1. monoclinic Zr₆N₅ (C2/m): r2SCAN shear modulus 124 GPa, Young's modulus 315 GPa